First-principles data

## TaAl (space group R-3m)
GGA-PBE results
N(E) within ~0.2 eV of EF: 0.634 states/eV per atom
average band velocity magnitude at EF: 4.725 10⁵ m/s
Voigt–Reuss–Hill shear modulus: 38.59 GPa
Young's modulus (Voigt–Reuss–Hill average): 106.6 GPa
elastic tensor component C11: 255.5 GPa
elastic tensor component C12: 132.9 GPa

## β-iron monoboride (space group No. 62), +1% equibiaxial strain in (001)
GGA-PBE results
magnetic moment: 0.59 μB/atom
measured: unstrained FeB (Pnma): saturation moment per atom = 0.56 μB (extrapolated to 0 K)

## Cd7HgSe8 (space group No. 156)
r²SCAN results
mh* (harmonic average over directions): 0.257 m_e

## HfTaN2 (space group No. 187)
revPBE results
remark: doubtful
average band velocity magnitude at EF: 4.808 10⁵ m/s

## ScLiSTe (space group No. 25)
PET-OMAD-S (machine-learned potential) results
remark: without LO-TO splitting
ω_max(Γ): 409 1/cm

## aluminum chloride oxide, 2D form, in the FeOCl lattice
GGA-PBE results
theoretical Eg^dir: 6.024 eV

## niobium(IV) sulfide, 2D form, in the MoS2 lattice
PET-OMat-S (machine-learned potential) results
highest Γ-point phonon frequency of the simulation cell: 402.7 1/cm

## Sn3Ge5 (space group No. 156), pressure: 1 GPa
GGA-PBE results
ΔV/V: -2.006 %